At the r²SCAN level, ZrMn2O6 (space group P-31m, no. 162) (lattice fixed to that of TiMn2O6) shows a min. optical phonon freq. at Γ (imag. as negative) of 170.0 cm^-1.

At the PBEsol level, Ba2TaO4 (space group I4/mmm, no. 139) (under 4 GPa) shows a min. optical phonon freq. at Γ (imag. as negative) of 96.76 cm^-1.